{"formula": "GeH4 adsorbed on bare Pd(111)", "case": "coverage 0.95 per nm², reacted: split into GeH (on Pd) and 3 × H (on Pd), 3 Ge-H bonds opened", "xc": "RPBE", "min. d(Ge–Pd), adsorbate Ge to surface Pd [Å]": 2.38}